Simulation summary

α-cristobalite SiO2(101) with a single-silanol density of 4.9 nm⁻², band of the O-H stretch of hydrogen-bonded OH bonded to Si (the higher in wavenumber of 2 such; one mode per cell) at the reacting site after the step O-HfCl3* + HCOOH → O-HfCl2(O2CH)* + HCl (earlier: HfCl4 binds at O-H and loses Cl as HCl), in-plane cell area of 1.6 nm² by r2SCAN+rVV10 (remark: not checked against measurements; the product may have lower forms) => per-cell infrared absorption intensity for light polarized normal to the surface 150 km/mol